a freestanding (101)-oriented HfO₂ thin film 8 cation layers thick, cut from the ferroelectric orthorhombic Pca2_1 phase (polar axis: c, adsorbed HF: 3 per face, cell area: 36 Å²) was studied in r²SCAN+rVV10 (remark: not checked against measurements; it may have no barrier to the lower form; only metastable), where its average bond distance in metal layer 1 counting from the positively polarised surface equals 2.073 Å, its average bond distance in metal layer 2 counting from the positively polarised surface equals 2.115 Å, its average bond distance in metal layer 3 counting from the positively polarised surface equals 2.123 Å, its average bond distance in metal layer 4 counting from the positively polarised surface equals 2.122 Å, its average bond distance in metal layer 5 counting from the positively polarised surface equals 2.118 Å and its average bond distance in metal layer 6 counting from the positively polarised surface equals 2.104 Å. a freestanding (1̄01)-oriented monoclinic Hf₀.₅Zr₀.₅O₂ (P21/c) thin film with a thickness of 8 cation layers (Hf and Zr ordered in alternating planes, 1 × (O → NH) per face per 35 Å² surface cell) was studied in r²SCAN+rVV10 (remark: not checked against measurements), where its avg. bond length (cation layer no. 1 from the surface, top/bottom avg.) equals 2.098 Å, its avg. bond length (cation layer no. 2 from the surface, top/bottom avg.) equals 2.132 Å, its avg. bond length (cation layer no. 3 from the surface, top/bottom avg.) equals 2.138 Å and its avg. bond length (cation layer no. 4 from the surface, top/bottom avg.) equals 2.135 Å. Within r²SCAN+rVV10, a freestanding (001)-oriented ZrO₂ thin film 6 cation layers thick, cut from the ferroelectric orthorhombic Pca2_1 phase ([001] polar axis, two-sided H₂O adsorption, 2 per side per 27 Å² cell, sides defined by the as-cut polarization) (remark: not checked against measurements; the film left that phase as it relaxed, and what it became depends on the search) is found to have an average bond distance in metal layer 1 counting from the positively polarised surface of 2.138 Å, an average bond distance in metal layer 2 counting from the positively polarised surface of 2.131 Å, an average bond distance in metal layer 3 counting from the positively polarised surface of 2.128 Å, an average bond distance in metal layer 4 counting from the positively polarised surface of 2.128 Å, an average bond distance in metal layer 5 counting from the positively polarised surface of 2.130 Å and an average bond distance in metal layer 6 counting from the positively polarised surface of 2.138 Å. brookite TiO₂(001) (Pbca, free-standing slab, 6 cation layers) (Miller indices refer to a 9.2 × 5.4 × 5.1 Å cell, 2 O per 50 Å² cell on each surface replaced by 2 F each) was studied in r²SCAN+rVV10 (remark: not checked against measurements), where its mean nearest-neighbor cation–anion distance in cation layer 1 from the face with higher E_vac equals 1.883 Å, its mean nearest-neighbor cation–anion distance in cation layer 2 from the face with higher E_vac equals 1.939 Å, its mean nearest-neighbor cation–anion distance in cation layer 3 from the face with higher E_vac equals 1.943 Å, its mean nearest-neighbor cation–anion distance in cation layer 4 from the face with higher E_vac equals 1.942 Å, its mean nearest-neighbor cation–anion distance in cation layer 5 from the face with higher E_vac equals 1.935 Å and its mean nearest-neighbor cation–anion distance in cation layer 6 from the face with higher E_vac equals 1.877 Å. Within r²SCAN+rVV10, a free-standing (110)-cut membrane of rutile-structured GeO₂ (P42/mnm) comprising 4 cationic layers (2×1 lateral supercell (A = 36 Å²), top and bottom surfaces each carrying 2 H₂O) (remark: not checked against measurements) is found to have an avg. bond length (cation layer no. 1 from the surface, top/bottom avg.) of 1.894 Å and an avg. bond length (cation layer no. 2 from the surface, top/bottom avg.) of 1.888 Å. a free-standing (110) film of 10 cation layers cut from zinc blende (F-43m) AlN (indices in the a, b, c = 4.4, 4.4, 4.4 Å setting, adsorbate-free) was studied in r²SCAN+rVV10 (remark: not checked against measurements), where its avg. bond length (cation layer no. 1 from the surface, top/bottom avg.) equals 1.801 Å, its avg. bond length (cation layer no. 2 from the surface, top/bottom avg.) equals 1.885 Å, its avg. bond length (cation layer no. 3 from the surface, top/bottom avg.) equals 1.894 Å, its avg. bond length (cation layer no. 4 from the surface, top/bottom avg.) equals 1.889 Å and its avg. bond length (cation layer no. 5 from the surface, top/bottom avg.) equals 1.889 Å. an unsupported 2-cation-layer slab model of the (112̄0) surface of α-Ga₂O₃ (corundum, R3̄c) (indices in the a, b, c = 5.0, 5.0, 13.4 Å setting, adsorbate-free) was studied in r²SCAN+rVV10 (remark: not checked against measurements; it may have no barrier to the lower form; only metastable), where its avg. bond length (cation layer no. 1 from the surface, top/bottom avg.) equals 1.942 Å. an unsupported 6-cation-layer slab model of the (011̄2) surface of α-Al₂O₃ (corundum, R3̄c) (indices in the a, b, c = 4.8, 4.8, 13.0 Å setting, adsorbate-free) was studied in r²SCAN+rVV10 (remark: not checked against measurements), where its avg. bond length (cation layer no. 1 from the surface, top/bottom avg.) equals 1.853 Å, its avg. bond length (cation layer no. 2 from the surface, top/bottom avg.) equals 1.912 Å and its avg. bond length (cation layer no. 3 from the surface, top/bottom avg.) equals 1.891 Å. a free-standing (10-10) film of 6 cation layers cut from wurtzite (P63mc) GaN (2×1 cell, with 2 HF taken up on each face per 33 Å² cell) was studied in r²SCAN+rVV10 (remark: not checked against measurements), where its avg. bond length (cation layer no. 1 from the surface, top/bottom avg.) equals 1.918 Å, its avg. bond length (cation layer no. 2 from the surface, top/bottom avg.) equals 1.948 Å and its avg. bond length (cation layer no. 3 from the surface, top/bottom avg.) equals 1.948 Å.